Computed values

When Ge substituting for S (Ge_S) in 2H-MoS2 [P6_3/mmc, No. 194] is calculated with DD-RSH-CAM, the (−/2−) level's depth below the conduction band minimum is 0.42 eV. When Cl on a lattice site (Cl_Te) in trigonal Te [P3_121, No. 152] is calculated with HSE06 hybrid DFT (remark: an unsure finite-size correction; spin-orbit coupling matters here, and is left out; a charge may not be stable; this method missed its lab check), the (+/0) level's depth below the conduction band minimum is 0.22 eV and the (0/−) level's depth below the conduction band minimum is 0.14 eV. When hydrogen interstitial (H_i) in amorphous In-Ge oxide with In:Ge = 5:1 (mean across sites) is calculated with HSE06 hybrid DFT (remark: a learned potential made the glass; not checked against measurements; the RPA puts such levels lower in energy), the level depth EC − ε(+1/-1) with charge -1 limited to the hydride form is -1.31 eV. When an O vacancy in amorphous In-Ta oxide (In:Ta = 5:1) (mean over sites) is calculated with HISS (remark: a learned potential made the glass; not checked against measurements; single trapped electrons weren't searched, and may be lower in hybrids; some of its traps are shallow in r2SCAN, and may ionise in a larger cell; at some sites another trap is over 1 eV lower), the (2+/0) level's depth below the conduction band minimum is -0.09 eV and the (+2/0) charge transition level below the conduction band minimum, after any downhill hop in each charge state is -0.12 eV. When hydrogen interstitial (H_i) in amorphous In-Ti oxide with In:Ti = 5:1 (number of atoms: 155, sample index: 1) is calculated with HSE06 (relaxed in HSE06) (remark: a learned potential made the glass; not checked against measurements; the RPA puts such levels lower in energy), the energy below the CB edge at which the formation energies of the most stable +1 site and the most stable -1 site cross (hydride only for charge -1) is -0.83 eV and the CTL (+1/-1) depth from the CBM, most stable site at each charge is -0.40 eV. When Ta substituting for Al (Ta_Al) in ordered Sc0.125Al0.875N [Cm, No. 8] (ordered alloy, Wyckoff position 2a, coordinated by 4 N at an average distance of 1.91 Å) is calculated with HSE06 hybrid DFT (remark: spin-orbit coupling matters here, and is left out; less sure for a partly filled d or f shell; a charge may not be stable; the host's gap may be too narrow), the (−/2−) level's depth below the conduction band minimum is 0.02 eV. When self-trapped holes (a peroxide at charge +2) in amorphous Ga-Zn oxide (Ga:Zn = 1:2) (on atoms within a few Å of an O site at the VBM, initial O–Zn bond lengths 1.94, 1.95, 1.99 and 2.04 Å) is calculated with r2SCAN meta-GGA (remark: a learned potential made the glass; not checked against measurements, and a related check on crystals missed; a single hole may be bound too weakly; one site in one model; the holes would rather be in the valence band), the (2+/+) level's depth below the conduction band minimum is 2.35 eV, the (+/0) level's depth below the conduction band minimum is 1.76 eV, the (2+/+) level relative to the valence band maximum is -0.79 eV and the (+/0) level relative to the valence band maximum is -0.20 eV. We ran HSE06 hybrid DFT on an As interstitial defect (As_i) in ferroelectric LiNbO3 [R3c, No. 161] (remark: a lower state may be missing; the host's gap is unsure; the guest may have taken a host atom's site; this method missed its lab check) and found that its (3+/−) level's depth below the conduction band minimum is 0.83 eV. When an O vacancy holding two H in amorphous In-Ga oxide (In:Ga = 1:5) (mean over sites) is calculated with HISS (remark: a learned potential made the glass; not checked against measurements), the (2+/0) level's depth below the conduction band minimum is 0.31 eV and the (+2/0) charge transition level below the conduction band minimum, after any downhill hop in each charge state is 0.33 eV. We ran DD-PBE0 on interstitial O in amorphous In-Zn oxide (In:Zn = 2:1) (at a site where it rests at charge 0 as a peroxide ion, with O bonded to In at 2.11 Å, In at 2.23 Å, and O bonded to Zn at 1.97 Å, In at 2.20 Å) (remark: a learned potential made the glass; not checked against measurements, and a related check on crystals missed; a single hole may be bound too weakly; one site in one model; includes a lasting rearrangement of the glass) and found that its (0/−) level's depth below the conduction band minimum is 0.75 eV, its (−/2−) level's depth below the conduction band minimum is 1.30 eV, its (0/−) level relative to the valence band maximum is 1.86 eV and its (−/2−) level relative to the valence band maximum is 1.31 eV. When Cl on O's site in amorphous In-Ga-Zn oxide (In:Ga:Zn = 4:2:3) (at an O site originally bonded to In at 2.10 Å, In at 2.11 Å, In at 2.18 Å) is calculated with HISS (remark: a learned potential made the glass; not checked against measurements; one site in one model; may include the glass's own relaxation; includes a lasting rearrangement of the glass), the (+/−) level's depth below the conduction band minimum is -0.68 eV. When Cl on O's site in amorphous In-Ga-Zn oxide (In:Ga:Zn = 1:3:6) (at an O site originally bonded to Ga at 1.82 Å, Ga at 1.83 Å, Zn at 1.98 Å) is calculated with r2SCAN meta-GGA (remark: a learned potential made the glass; not checked against measurements; one site in one model; one of its charges may have a lower form; the ion has left its site, so it's more like an interstitial near a neutral vacancy; includes a lasting rearrangement of the glass), the (+/−) level's depth below the conduction band minimum is -0.26 eV.